Relaxed structures from a DFT study of these cases, among others:
- tricarbonyl(trimethylenemethane)ruthenium adsorbed on a full inhibitor layer of acetone (bound by acetone → C3H5O* + ½ H2; 4.4 per nm²) on bare Ru(0001)
- the reaction Ru(tmm)(CO)3 → Ru(tmm)(CO)2* + CO* (Ru(tmm)(CO)3 = tricarbonyl(trimethylenemethane)ruthenium) at a full inhibitor layer of acetone (bound by acetone → C3H5O* + ½ H2; 4.4 per nm²) on bare Ru(0001)
- the reaction Ru(tmm)(CO)3 → C7H5O3Ru* + H* (by C-H scission; Ru(tmm)(CO)3 = tricarbonyl(trimethylenemethane)ruthenium) at a full inhibitor layer of acetone (bound by acetone → C3H5O* + ½ H2; 4.4 per nm²) on bare Ru(0001)
- the reaction [C3H5O]* + Ru(tmm)(CO)3 → [C3H5O]Ru(tmm)(CO)2* + CO (Ru(tmm)(CO)3 = tricarbonyl(trimethylenemethane)ruthenium) at a full inhibitor layer of acetone (bound by acetone → C3H5O* + ½ H2; 4.4 per nm²) on bare Ru(0001)
- tricarbonyl(trimethylenemethane)ruthenium adsorbed on a full inhibitor layer of acetone (bound by acetone → C3H5O* + ½ H2; 4.4 per nm²), less one molecule per cell, on bare Ru(0001)
- the reaction [C3H5O]* + Ru(tmm)(CO)3 → [C3H5O]Ru(tmm)(CO)2* + CO (Ru(tmm)(CO)3 = tricarbonyl(trimethylenemethane)ruthenium) at a full inhibitor layer of acetone (bound by acetone → C3H5O* + ½ H2; 4.4 per nm²), less one molecule per cell, on bare Ru(0001)
- the reaction Ru(tmm)(CO)3 → Ru(tmm)(CO)2* + CO* (Ru(tmm)(CO)3 = tricarbonyl(trimethylenemethane)ruthenium) at a full inhibitor layer of acetone (bound by acetone → C3H5O* + ½ H2; 4.4 per nm²), less one molecule per cell, on bare Ru(0001)
- the reaction Ru(tmm)(CO)3 → Ru(tmm)(CO)3* (between the inhibitors; Ru(tmm)(CO)3 = tricarbonyl(trimethylenemethane)ruthenium) at a full inhibitor layer of acetone (bound by acetone → C3H5O* + ½ H2; 4.4 per nm²), less one molecule per cell, on bare Ru(0001)

They can include metastable forms and reference structures, such as a clean host or a free molecule. Learned potentials proposed many of the starting structures, and made any amorphous part.

A slab (C28H41O10Ru101), relaxed in r2SCAN+rVV10 with the first 50 atoms held:
180
Lattice="13.485 0 0 -6.7425 11.6784 0 0 0 27.5" pbc="T T F"
Ru 0 1.557 6
Ru 2.697 1.557 6
Ru 5.394 1.557 6
Ru 8.091 1.557 6
Ru 10.788 1.557 6
Ru -1.349 3.893 6
Ru 1.348 3.893 6
Ru 4.045 3.893 6
Ru 6.742 3.893 6
Ru 9.439 3.893 6
Ru -2.697 6.229 6
Ru 0 6.229 6
Ru 2.697 6.229 6
Ru 5.394 6.229 6
Ru 8.091 6.229 6
Ru -4.046 8.564 6
Ru -1.349 8.564 6
Ru 1.348 8.564 6
Ru 4.045 8.564 6
Ru 6.742 8.564 6
Ru -5.394 10.9 6
Ru -2.697 10.9 6
Ru 0 10.9 6
Ru 2.697 10.9 6
Ru 5.394 10.9 6
Ru 1.348 0.779 8.126
Ru 4.045 0.779 8.126
Ru 6.742 0.779 8.126
Ru 9.439 0.779 8.126
Ru 12.136 0.779 8.126
Ru 0 3.114 8.126
Ru 2.697 3.114 8.126
Ru 5.394 3.114 8.126
Ru 8.091 3.114 8.126
Ru 10.788 3.114 8.126
Ru -1.349 5.45 8.126
Ru 1.348 5.45 8.126
Ru 4.045 5.45 8.126
Ru 6.742 5.45 8.126
Ru 9.439 5.45 8.126
Ru -2.697 7.786 8.126
Ru 0 7.786 8.126
Ru 2.697 7.786 8.126
Ru 5.394 7.786 8.126
Ru 8.091 7.786 8.126
Ru -4.046 10.121 8.126
Ru -1.349 10.121 8.126
Ru 1.348 10.121 8.126
Ru 4.045 10.121 8.126
Ru 6.742 10.121 8.126
Ru 2.702 1.548 10.24
Ru 5.397 1.559 10.212
Ru -2.706 6.227 10.242
Ru 2.695 6.216 10.241
Ru 5.389 6.219 10.247
Ru -4.049 8.57 10.234
Ru 1.339 8.557 10.245
Ru 4.047 8.567 10.24
Ru 6.75 8.576 10.249
Ru -2.711 10.892 10.247
Ru -0.007 10.904 10.248
Ru 2.689 10.897 10.25
Ru 5.4 10.9 10.248
Ru -0.001 1.55 10.254
Ru 8.086 1.558 10.259
Ru 10.793 1.558 10.255
Ru -1.364 3.89 10.264
Ru 1.341 3.896 10.257
Ru 4.042 3.889 10.252
Ru 6.734 3.894 10.261
Ru 9.437 3.893 10.27
Ru -0.007 6.222 10.255
Ru 8.089 6.221 10.251
Ru -1.343 8.561 10.263
Ru -5.401 10.894 10.268
Ru 5.414 7.792 12.249
Ru 12.117 0.721 12.342
Ru 1.383 0.824 12.309
Ru 6.752 0.777 12.275
Ru 9.407 0.765 12.262
Ru -0.046 3.13 12.304
Ru 2.664 3.082 12.286
Ru 5.38 3.084 12.302
Ru 8.067 3.091 12.324
Ru 10.746 3.093 12.345
Ru -1.336 5.464 12.32
Ru 1.353 5.462 12.311
Ru 6.717 5.451 12.301
Ru 9.448 5.468 12.32
Ru -2.7 7.797 12.266
Ru 0.007 7.823 12.336
Ru 2.734 7.775 12.264
Ru -4.053 10.096 12.279
Ru -1.38 10.128 12.32
Ru 1.329 10.092 12.313
Ru 4.038 10.133 12.302
Ru 6.77 10.125 12.343
Ru 4.059 0.75 12.353
Ru 4.023 5.485 12.356
Ru 8.093 7.738 12.375
O 2.294 2.004 14.089
C 4.503 11.415 14.143
C 4.707 1.681 14.217
C 3.7 6.653 14.185
C 7.175 6.87 14.161
H 3.092 7.61 14.178
C 0.63 8.831 14.239
H 1.235 9.821 14.178
H 4.074 10.335 14.157
H 4.822 2.795 14.274
H 6.8 5.801 14.253
C 3.351 1.192 14.37
O -0.098 3.247 14.391
C -1.159 5.394 14.436
O 1.655 5.487 14.384
O 9.33 5.878 14.351
O -1.394 10.005 14.449
O 6.63 10.394 14.426
H 8.071 1.731 14.533
C 8.166 2.834 14.457
O 10.536 3.031 14.481
C 8.58 6.964 14.483
C 2.921 5.545 14.649
H 10.54 0.385 14.667
H 4.619 6.843 14.733
H 6.511 7.568 14.675
C 5.831 11.378 14.692
H 5.473 1.152 14.784
H -2.186 5.427 14.821
H -0.661 6.289 14.824
H 1.26 8.144 14.803
C -0.568 9.195 14.949
H 7.337 3.248 15.038
C -0.477 4.237 15.032
C 9.446 3.132 15.084
H -4.614 11.254 15.078
H -3.399 8.327 15.177
C 3.024 0.128 15.378
C -4.409 8.009 15.442
H -5.062 8.883 15.443
H 0.404 1.184 15.489
H -2.893 11.112 15.5
H 3.022 3.631 15.596
C 3.44 4.63 15.716
H 4.53 4.594 15.72
C 12.986 0.643 15.775
H 4.396 8.938 15.757
H 12.203 1.368 15.992
O 1.475 11.432 16.201
H 2.811 0.615 16.34
H -1.078 7.597 16.278
C -0.845 8.665 16.325
C 9.492 3.518 16.532
C -0.218 4.243 16.513
H -4.376 7.58 16.454
H 9.33 4.6 16.583
H 2.412 7.716 16.581
H 13.21 0.056 16.672
H 0.536 5.01 16.711
H 3.112 5.024 16.687
C 4.748 8.998 16.78
H -1.696 9.185 16.763
H 0.154 3.279 16.855
H 5.763 9.356 16.905
C 2.155 10.861 16.925
H 10.466 3.29 16.962
H 0.034 8.776 16.965
H 8.699 3.03 17.099
H -1.118 4.526 17.061
C 2.801 7.819 17.588
C 4.19 8.119 17.758
Ru 3.255 9.933 18.186
H 2.293 7.249 18.357
C 4.279 11.469 18.691
O 11.639 0.703 19.001
C 4.589 8.381 19.106
H 5.598 8.729 19.292
C 2.002 10.023 19.624
H 4.12 7.824 19.908
O 1.253 10.035 20.49

A slab (C28H41O10Ru101), relaxed in r2SCAN+rVV10 with the first 50 atoms held:
180
Lattice="13.485 0 0 -6.7425 11.6784 0 0 0 27.5" pbc="T T F"
Ru 0 1.557 6
Ru 2.697 1.557 6
Ru 5.394 1.557 6
Ru 8.091 1.557 6
Ru 10.788 1.557 6
Ru -1.349 3.893 6
Ru 1.348 3.893 6
Ru 4.045 3.893 6
Ru 6.742 3.893 6
Ru 9.439 3.893 6
Ru -2.697 6.229 6
Ru 0 6.229 6
Ru 2.697 6.229 6
Ru 5.394 6.229 6
Ru 8.091 6.229 6
Ru -4.046 8.564 6
Ru -1.349 8.564 6
Ru 1.348 8.564 6
Ru 4.045 8.564 6
Ru 6.742 8.564 6
Ru -5.394 10.9 6
Ru -2.697 10.9 6
Ru 0 10.9 6
Ru 2.697 10.9 6
Ru 5.394 10.9 6
Ru 1.348 0.779 8.126
Ru 4.045 0.779 8.126
Ru 6.742 0.779 8.126
Ru 9.439 0.779 8.126
Ru 12.136 0.779 8.126
Ru 0 3.114 8.126
Ru 2.697 3.114 8.126
Ru 5.394 3.114 8.126
Ru 8.091 3.114 8.126
Ru 10.788 3.114 8.126
Ru -1.349 5.45 8.126
Ru 1.348 5.45 8.126
Ru 4.045 5.45 8.126
Ru 6.742 5.45 8.126
Ru 9.439 5.45 8.126
Ru -2.697 7.786 8.126
Ru 0 7.786 8.126
Ru 2.697 7.786 8.126
Ru 5.394 7.786 8.126
Ru 8.091 7.786 8.126
Ru -4.046 10.121 8.126
Ru -1.349 10.121 8.126
Ru 1.348 10.121 8.126
Ru 4.045 10.121 8.126
Ru 6.742 10.121 8.126
Ru 0.001 1.548 10.248
Ru 2.703 1.549 10.236
Ru 5.395 1.565 10.215
Ru 8.081 1.564 10.235
Ru -2.701 6.228 10.229
Ru 2.699 6.218 10.243
Ru 8.084 6.219 10.243
Ru -4.045 8.574 10.233
Ru 4.043 8.571 10.25
Ru 6.739 8.581 10.244
Ru -2.712 10.891 10.249
Ru 5.396 10.905 10.249
Ru 10.794 1.555 10.255
Ru -1.363 3.89 10.255
Ru 1.347 3.898 10.252
Ru 4.045 3.889 10.25
Ru 6.736 3.9 10.277
Ru 9.433 3.887 10.266
Ru -0.002 6.227 10.258
Ru 5.397 6.213 10.251
Ru -1.352 8.557 10.275
Ru 1.34 8.558 10.251
Ru -5.4 10.896 10.268
Ru -0.01 10.905 10.25
Ru 2.694 10.89 10.253
Ru 12.112 0.728 12.338
Ru 1.385 0.82 12.303
Ru 6.724 0.791 12.26
Ru 9.381 0.795 12.258
Ru -0.04 3.117 12.288
Ru 2.665 3.082 12.283
Ru 5.378 3.1 12.31
Ru 10.76 3.109 12.328
Ru -1.32 5.442 12.309
Ru 6.752 5.448 12.319
Ru 1.364 5.457 12.313
Ru 9.475 5.491 12.285
Ru -2.727 7.731 12.31
Ru 0.009 7.818 12.345
Ru 2.726 7.77 12.272
Ru 5.406 7.788 12.25
Ru 8.043 7.779 12.337
Ru -4.049 10.113 12.278
Ru -1.381 10.125 12.316
Ru 1.331 10.085 12.311
Ru 4.052 10.141 12.316
Ru 6.767 10.131 12.332
Ru 4.063 0.756 12.356
Ru 8.078 3.09 12.366
Ru 4.04 5.487 12.355
O 2.296 2.021 14.092
O -3.714 6.607 14.119
H 8.963 0.937 14.175
C 4.711 1.707 14.207
C 8.407 1.918 14.197
C 3.706 6.614 14.198
C 7.364 6.878 14.205
H 3.112 7.578 14.185
C 0.663 8.856 14.23
H 1.201 9.883 14.171
H 4.141 10.385 14.18
C 4.632 11.434 14.201
H 4.841 2.822 14.271
H 7.252 5.761 14.287
C 3.359 1.222 14.375
O 10.481 3.053 14.421
O -0.112 3.169 14.373
C -1.142 5.326 14.419
O 1.658 5.448 14.4
C 8.701 7.383 14.403
O -1.399 9.976 14.433
O 6.728 10.363 14.422
H 7.477 1.748 14.736
C 9.222 2.989 14.69
C 2.915 5.521 14.682
H 4.631 6.799 14.739
H 10.723 0.426 14.751
H 5.462 1.165 14.78
H -2.159 5.384 14.82
H -0.617 6.201 14.807
H 6.595 7.42 14.756
H 1.314 8.189 14.79
C 5.939 11.319 14.762
C -0.593 9.097 14.872
C -0.507 4.148 15.019
H -3.616 9.015 15.139
H -4.566 11.278 15.125
C 3.061 0.175 15.405
C -4.509 8.45 15.415
H 0.473 1.162 15.54
H 8.136 9.133 15.509
H -2.839 11.179 15.532
H 3.038 3.603 15.612
H 9.085 4.918 15.611
H 4.334 8.898 15.747
H 7.613 3.916 15.789
C 8.703 3.908 15.757
C 3.43 4.61 15.754
H 4.52 4.6 15.788
C 13.12 0.545 15.868
H -1.821 7.707 15.933
C -0.985 8.382 16.13
H 12.313 1.201 16.19
H 2.85 0.676 16.36
H -4.32 7.969 16.386
O 1.359 11.256 16.372
C -0.369 4.086 16.513
H 2.41 7.614 16.625
H -0.158 7.813 16.555
H 9.074 3.541 16.722
H 3.06 4.985 16.716
H 6.715 11.609 16.709
H 0.354 3.327 16.808
C 4.727 8.937 16.755
H 5.741 9.309 16.849
H -1.346 3.834 16.938
H -0.081 5.062 16.906
H -1.329 9.126 16.853
C 2.096 10.709 17.059
C 2.843 7.696 17.615
C 4.232 8.018 17.731
Ru 3.285 9.799 18.249
H 2.38 7.094 18.389
C 4.305 11.345 18.732
O 11.672 0.582 19.018
C 4.688 8.251 19.067
H 5.697 8.614 19.217
C 2.1 9.836 19.749
H 4.267 7.662 19.873
O 1.39 9.817 20.645

A slab (C21H35O7Ru100), relaxed in r2SCAN+rVV10 with the first 50 atoms held:
163
Lattice="13.485 0 0 -6.7425 11.6784 0 0 0 25" pbc="T T F"
Ru 0 1.557 6
Ru 2.697 1.557 6
Ru 5.394 1.557 6
Ru 8.091 1.557 6
Ru 10.788 1.557 6
Ru -1.349 3.893 6
Ru 1.348 3.893 6
Ru 4.045 3.893 6
Ru 6.742 3.893 6
Ru 9.439 3.893 6
Ru -2.697 6.229 6
Ru 0 6.229 6
Ru 2.697 6.229 6
Ru 5.394 6.229 6
Ru 8.091 6.229 6
Ru -4.046 8.564 6
Ru -1.349 8.564 6
Ru 1.348 8.564 6
Ru 4.045 8.564 6
Ru 6.742 8.564 6
Ru -5.394 10.9 6
Ru -2.697 10.9 6
Ru 0 10.9 6
Ru 2.697 10.9 6
Ru 5.394 10.9 6
Ru 1.348 0.779 8.126
Ru 4.045 0.779 8.126
Ru 6.742 0.779 8.126
Ru 9.439 0.779 8.126
Ru 12.136 0.779 8.126
Ru 0 3.114 8.126
Ru 2.697 3.114 8.126
Ru 5.394 3.114 8.126
Ru 8.091 3.114 8.126
Ru 10.788 3.114 8.126
Ru -1.349 5.45 8.126
Ru 1.348 5.45 8.126
Ru 4.045 5.45 8.126
Ru 6.742 5.45 8.126
Ru 9.439 5.45 8.126
Ru -2.697 7.786 8.126
Ru 0 7.786 8.126
Ru 2.697 7.786 8.126
Ru 5.394 7.786 8.126
Ru 8.091 7.786 8.126
Ru -4.046 10.121 8.126
Ru -1.349 10.121 8.126
Ru 1.348 10.121 8.126
Ru 4.045 10.121 8.126
Ru 6.742 10.121 8.126
Ru -0.001 1.546 10.249
Ru 2.704 1.55 10.236
Ru 5.394 1.565 10.215
Ru 8.08 1.565 10.238
Ru -2.701 6.228 10.229
Ru 2.7 6.218 10.243
Ru 8.084 6.217 10.243
Ru -4.045 8.574 10.232
Ru 4.042 8.569 10.247
Ru 6.739 8.58 10.242
Ru -2.712 10.891 10.249
Ru -0.009 10.905 10.25
Ru 10.794 1.553 10.255
Ru -1.363 3.89 10.255
Ru 1.347 3.898 10.252
Ru 4.045 3.891 10.253
Ru 6.737 3.898 10.278
Ru 9.431 3.886 10.267
Ru -0.003 6.228 10.259
Ru 5.397 6.212 10.252
Ru -1.351 8.556 10.275
Ru 1.339 8.559 10.252
Ru -5.399 10.896 10.265
Ru 2.693 10.888 10.253
Ru 5.395 10.905 10.25
Ru 5.406 7.787 12.248
Ru 12.113 0.724 12.341
Ru 1.385 0.819 12.303
Ru 6.722 0.79 12.26
Ru 9.382 0.791 12.258
Ru -0.039 3.114 12.287
Ru 2.664 3.082 12.284
Ru 5.378 3.101 12.312
Ru 10.762 3.105 12.327
Ru -1.321 5.439 12.308
Ru 6.751 5.448 12.32
Ru 1.364 5.459 12.312
Ru 9.475 5.491 12.285
Ru -2.727 7.73 12.309
Ru 0.008 7.817 12.349
Ru 2.725 7.771 12.272
Ru 8.044 7.779 12.335
Ru -4.049 10.113 12.277
Ru -1.381 10.128 12.314
Ru 1.33 10.085 12.313
Ru 4.053 10.141 12.313
Ru 6.768 10.128 12.327
Ru 4.061 0.756 12.357
Ru 8.08 3.089 12.374
Ru 4.039 5.49 12.357
O 2.3 2.031 14.095
O -3.713 6.609 14.116
H 8.966 0.93 14.186
C 4.714 1.712 14.205
C 8.407 1.907 14.209
C 3.693 6.641 14.203
C 7.364 6.878 14.201
H 3.096 7.602 14.188
C 0.668 8.864 14.246
H 1.191 9.897 14.186
H 4.161 10.332 14.191
C 4.629 11.391 14.206
H 4.842 2.827 14.272
H 7.251 5.762 14.286
C 3.361 1.227 14.374
O 10.484 3.039 14.422
O -0.111 3.16 14.372
C -1.146 5.315 14.416
O 1.656 5.452 14.397
C 8.701 7.385 14.399
O -1.403 9.975 14.43
O 6.735 10.345 14.422
H 7.474 1.745 14.745
C 9.221 2.987 14.684
C 2.907 5.546 14.692
H 4.616 6.835 14.747
H 6.596 7.423 14.747
H 10.714 0.378 14.755
H 5.464 1.17 14.777
H -2.162 5.377 14.82
H -0.617 6.189 14.802
H 1.316 8.2 14.811
C 5.94 11.296 14.761
C -0.605 9.082 14.86
C -0.514 4.137 15.017
H -3.626 9.025 15.13
H -4.565 11.285 15.127
C 3.063 0.18 15.405
C -4.51 8.451 15.413
H 0.474 1.139 15.537
H 8.129 9.124 15.52
H -2.839 11.182 15.529
H 3.031 3.636 15.637
H 9.083 4.927 15.582
C 8.704 3.918 15.742
H 7.615 3.924 15.778
C 3.421 4.645 15.773
H 4.511 4.636 15.808
C 13.115 0.53 15.863
H -1.87 7.674 15.851
C -1.027 8.328 16.085
H 12.308 1.196 16.166
H 2.854 0.681 16.36
H -4.305 7.967 16.378
C -0.383 4.073 16.511
H -0.216 7.732 16.501
H 9.082 3.565 16.709
H 3.048 5.025 16.731
H 6.697 11.597 16.71
H 0.335 3.31 16.807
H -1.373 9.051 16.828
H -1.364 3.827 16.929
H -0.092 5.046 16.907

A slab (C28H41O10Ru101), relaxed in r2SCAN+rVV10 with the first 50 atoms held:
180
Lattice="13.485 0 0 -6.7425 11.6784 0 0 0 27.5" pbc="T T F"
Ru 0 1.557 6
Ru 2.697 1.557 6
Ru 5.394 1.557 6
Ru 8.091 1.557 6
Ru 10.788 1.557 6
Ru -1.349 3.893 6
Ru 1.348 3.893 6
Ru 4.045 3.893 6
Ru 6.742 3.893 6
Ru 9.439 3.893 6
Ru -2.697 6.229 6
Ru 0 6.229 6
Ru 2.697 6.229 6
Ru 5.394 6.229 6
Ru 8.091 6.229 6
Ru -4.046 8.564 6
Ru -1.349 8.564 6
Ru 1.348 8.564 6
Ru 4.045 8.564 6
Ru 6.742 8.564 6
Ru -5.394 10.9 6
Ru -2.697 10.9 6
Ru 0 10.9 6
Ru 2.697 10.9 6
Ru 5.394 10.9 6
Ru 1.348 0.779 8.126
Ru 4.045 0.779 8.126
Ru 6.742 0.779 8.126
Ru 9.439 0.779 8.126
Ru 12.136 0.779 8.126
Ru 0 3.114 8.126
Ru 2.697 3.114 8.126
Ru 5.394 3.114 8.126
Ru 8.091 3.114 8.126
Ru 10.788 3.114 8.126
Ru -1.349 5.45 8.126
Ru 1.348 5.45 8.126
Ru 4.045 5.45 8.126
Ru 6.742 5.45 8.126
Ru 9.439 5.45 8.126
Ru -2.697 7.786 8.126
Ru 0 7.786 8.126
Ru 2.697 7.786 8.126
Ru 5.394 7.786 8.126
Ru 8.091 7.786 8.126
Ru -4.046 10.121 8.126
Ru -1.349 10.121 8.126
Ru 1.348 10.121 8.126
Ru 4.045 10.121 8.126
Ru 6.742 10.121 8.126
Ru 5.392 1.547 10.215
Ru 8.085 1.564 10.239
Ru 10.791 1.559 10.25
Ru 4.033 3.894 10.239
Ru 6.741 3.896 10.216
Ru 2.704 6.223 10.249
Ru 5.388 6.23 10.187
Ru 8.099 6.231 10.243
Ru -4.048 8.569 10.249
Ru 1.347 8.571 10.242
Ru 4.046 8.57 10.233
Ru -2.697 10.893 10.246
Ru 2.683 10.894 10.235
Ru 5.409 10.91 10.235
Ru 0.005 1.558 10.253
Ru 2.696 1.551 10.259
Ru -1.346 3.892 10.264
Ru 1.35 3.888 10.27
Ru 9.443 3.901 10.254
Ru -2.696 6.231 10.256
Ru -0.001 6.224 10.261
Ru -1.348 8.565 10.26
Ru 6.737 8.553 10.269
Ru -5.385 10.893 10.26
Ru 0.018 10.886 10.271
Ru 5.396 3.095 12.246
Ru 6.727 5.485 12.248
Ru 1.334 0.737 12.307
Ru 4.075 0.778 12.317
Ru 6.732 0.779 12.264
Ru 9.428 0.839 12.29
Ru 12.161 0.786 12.3
Ru -0.008 3.123 12.318
Ru 2.709 3.075 12.324
Ru 8.062 3.135 12.29
Ru 10.755 3.116 12.319
Ru -1.327 5.432 12.314
Ru 1.398 5.441 12.325
Ru 4.066 5.453 12.307
Ru 9.438 5.458 12.32
Ru 8.068 7.746 12.338
Ru -2.701 7.811 12.33
Ru -0.018 7.78 12.3
Ru 2.698 7.76 12.345
Ru 5.32 7.821 12.333
Ru -4.053 10.12 12.277
Ru -1.359 10.124 12.325
Ru 6.771 10.087 12.316
Ru 4.046 10.153 12.33
Ru 1.365 10.148 12.492
C 1.503 8.305 13.904
C 5.151 9.161 13.885
C 2.573 11.11 13.893
C 5.063 1.838 14.083
H 5.436 2.938 14.075
H 6.741 5.599 14.084
C 7.189 6.665 14.155
O 1.174 0.532 14.403
O 9.275 0.559 14.43
C 12.281 0.742 14.404
O 2.88 2.674 14.431
C 8.082 3.111 14.416
O -0.028 3.229 14.417
C -1.197 5.315 14.429
C 4.035 5.441 14.442
O 9.311 5.685 14.428
O 0.451 7.862 14.418
O 6.196 9.591 14.443
O 10.477 3.144 14.453
O 1.664 5.364 14.466
O -2.557 7.934 14.45
C -1.615 10.102 14.464
H -2.564 10.673 14.486
H 5.835 1.25 14.589
H 4.209 6.513 14.626
Ru 3.09 9.331 14.649
H 6.471 7.266 14.705
H 4.972 11.549 14.739
C 3.801 1.858 14.771
H 7.713 2.132 14.753
H -0.568 6.15 14.757
C 8.431 6.5 14.842
H 11.756 1.585 14.86
H 7.419 3.836 14.904
H -2.177 5.501 14.879
C 0.106 0.62 15.03
C -0.598 4.137 15.043
H 4.824 4.899 14.974
H -0.877 10.657 15.047
C 9.397 3.214 15.058
C 2.743 5.192 15.06
C -1.946 8.829 15.07
H 2.875 0.288 15.892
C 3.625 1.065 16.035
H 8.517 8.272 16.02
C 8.639 7.193 16.153
H 4.561 0.618 16.366
H 0.999 8.89 16.444
C 1.745 9.667 16.375
C 4.021 10.382 16.434
H 1.403 10.696 16.423
C 0.207 0.543 16.531
H 2.485 3.718 16.542
C -0.649 3.972 16.538
C 2.674 4.792 16.512
H -3.856 6.977 16.541
C 3.494 8.034 16.465
C -1.695 8.592 16.534
H 5.078 10.169 16.516
H 3.709 11.417 16.491
C 9.447 3.334 16.558
H 2.756 7.253 16.564
H 4.534 7.756 16.599
H -1.412 7.553 16.708
C 3.086 9.367 16.747
H 3.254 1.733 16.817
H -1.395 3.209 16.765
H 10.017 4.223 16.836
H -6.135 11.242 16.807
H 0.907 1.3 16.886
H 0.306 3.611 16.91
H 7.875 6.867 16.866
H -0.936 9.263 16.926
H 12.727 0.68 17.012
H 9.959 2.459 16.967
H 8.449 3.392 16.987
H -0.927 4.897 17.043
H 3.604 5.006 17.035
H 1.843 5.296 17.004
H -2.624 8.788 17.077

A slab (C28H41O10Ru101), relaxed in r2SCAN+rVV10 with the first 50 atoms held:
180
Lattice="13.485 0 0 -6.7425 11.6784 0 0 0 27.5" pbc="T T F"
Ru 0 1.557 6
Ru 2.697 1.557 6
Ru 5.394 1.557 6
Ru 8.091 1.557 6
Ru 10.788 1.557 6
Ru -1.349 3.893 6
Ru 1.348 3.893 6
Ru 4.045 3.893 6
Ru 6.742 3.893 6
Ru 9.439 3.893 6
Ru -2.697 6.229 6
Ru 0 6.229 6
Ru 2.697 6.229 6
Ru 5.394 6.229 6
Ru 8.091 6.229 6
Ru -4.046 8.564 6
Ru -1.349 8.564 6
Ru 1.348 8.564 6
Ru 4.045 8.564 6
Ru 6.742 8.564 6
Ru -5.394 10.9 6
Ru -2.697 10.9 6
Ru 0 10.9 6
Ru 2.697 10.9 6
Ru 5.394 10.9 6
Ru 1.348 0.779 8.126
Ru 4.045 0.779 8.126
Ru 6.742 0.779 8.126
Ru 9.439 0.779 8.126
Ru 12.136 0.779 8.126
Ru 0 3.114 8.126
Ru 2.697 3.114 8.126
Ru 5.394 3.114 8.126
Ru 8.091 3.114 8.126
Ru 10.788 3.114 8.126
Ru -1.349 5.45 8.126
Ru 1.348 5.45 8.126
Ru 4.045 5.45 8.126
Ru 6.742 5.45 8.126
Ru 9.439 5.45 8.126
Ru -2.697 7.786 8.126
Ru 0 7.786 8.126
Ru 2.697 7.786 8.126
Ru 5.394 7.786 8.126
Ru 8.091 7.786 8.126
Ru -4.046 10.121 8.126
Ru -1.349 10.121 8.126
Ru 1.348 10.121 8.126
Ru 4.045 10.121 8.126
Ru 6.742 10.121 8.126
Ru 0.004 1.561 10.242
Ru 5.396 1.55 10.211
Ru 8.086 1.56 10.242
Ru 10.789 1.56 10.242
Ru 4.036 3.901 10.237
Ru 6.744 3.902 10.222
Ru 2.697 6.221 10.246
Ru 5.39 6.236 10.229
Ru 8.1 6.235 10.225
Ru 1.346 8.572 10.235
Ru 4.036 8.569 10.237
Ru -5.388 10.891 10.247
Ru -2.693 10.894 10.217
Ru 2.686 10.882 10.23
Ru 5.394 10.912 10.219
Ru 2.703 1.553 10.25
Ru -1.345 3.89 10.264
Ru 1.349 3.887 10.27
Ru 9.441 3.898 10.252
Ru -2.706 6.227 10.256
Ru -0.003 6.218 10.261
Ru -4.05 8.566 10.252
Ru -1.35 8.569 10.256
Ru 6.749 8.559 10.273
Ru 0.018 10.886 10.263
Ru 5.399 3.092 12.243
Ru 1.341 0.762 12.293
Ru 4.078 0.774 12.303
Ru 6.733 0.764 12.263
Ru 9.436 0.808 12.281
Ru 12.172 0.761 12.282
Ru -0.011 3.112 12.321
Ru 2.718 3.071 12.321
Ru 8.07 3.116 12.292
Ru 10.76 3.105 12.318
Ru -1.337 5.425 12.312
Ru 1.397 5.439 12.329
Ru 4.061 5.438 12.307
Ru 6.736 5.481 12.26
Ru 9.427 5.45 12.321
Ru -2.692 7.791 12.323
Ru -0.03 7.766 12.306
Ru 2.711 7.776 12.319
Ru 5.309 7.825 12.291
Ru -4.081 10.114 12.323
Ru -1.374 10.117 12.325
Ru 4.071 10.111 12.311
Ru 6.711 10.088 12.308
Ru 8.017 7.782 12.494
Ru 1.355 10.117 12.49
C -5.298 9.396 13.806
C 1.351 8.383 13.913
C 2.709 11.027 13.87
C 5.086 1.811 14.063
H 5.467 2.909 14.07
H 6.677 5.609 14.1
C 7.205 6.636 14.216
O 9.399 0.477 14.409
C 12.368 0.547 14.378
O 1.243 0.674 14.377
O 2.919 2.668 14.422
C 8.109 3.006 14.412
O -0.076 3.195 14.428
C -1.222 5.293 14.423
C 4.014 5.395 14.442
O 9.294 5.572 14.422
O -2.61 7.896 14.443
O 0.331 7.888 14.437
O 10.506 3.057 14.45
O 1.648 5.367 14.463
H 4.157 6.487 14.53
C -1.648 10.063 14.458
H -2.574 10.658 14.549
H 5.855 1.211 14.564
Ru 3.01 9.209 14.591
H 5.373 11.163 14.558
H 7.715 2.034 14.743
C 3.828 1.838 14.759
H -0.591 6.122 14.763
H 6.503 7.247 14.79
H 11.597 1.108 14.91
H 7.464 3.741 14.913
H -2.203 5.483 14.867
C 8.423 6.331 14.93
C 0.178 0.693 15.015
C -0.644 4.111 15.046
H 4.816 4.899 14.994
O -5.404 9.571 14.995
H -0.869 10.575 15.029
C 9.427 3.067 15.057
C 2.726 5.153 15.055
C -2.007 8.792 15.066
H 2.91 0.262 15.884
C 3.657 1.044 16.022
H 4.597 0.599 16.345
C 8.631 6.828 16.319
H 8.525 7.916 16.322
C 4.286 10.025 16.305
C 3.208 7.875 16.406
H 5.275 9.583 16.366
C 1.888 9.866 16.366
H 1.785 10.945 16.409
H 4.223 11.103 16.36
C 0.281 0.697 16.514
H 2.384 3.651 16.492
C -0.713 3.97 16.542
C 2.642 4.71 16.493
H 2.309 7.29 16.541
H 4.156 7.361 16.517
C -1.796 8.565 16.537
H 0.99 9.279 16.502
C 9.469 3.073 16.563
H 9.615 6.543 16.683
H -1.514 7.528 16.721
C 3.144 9.268 16.676
H 0.98 1.464 16.844
H 3.291 1.71 16.807
H -1.395 3.154 16.776
H -6.067 11.402 16.819
H 10.058 2.22 16.909
H 0.261 3.7 16.941
H 9.954 3.986 16.912
H -1.049 9.239 16.948
H 12.798 0.845 16.988
H 8.47 3.01 16.988
H 3.587 4.849 17.016
H -1.07 4.883 17.018
H 1.852 5.252 17.01
H 7.852 6.425 16.974
H -2.744 8.758 17.048
